Computed values

HSE06 gives Zr2TiAu [P4/mmm] (-1.6% biaxial strain in the (100) plane) a calculated band gap of 0.0 eV.

HSE06 predicts that ordered AgIn0.5Ga0.5Se0.5Te1.5 [P1, No. 1] (at 6 GPa) (remark: doubtful: this method may have relaxed the cell to another structure than the given one) has a calculated band gap of 1.4 eV.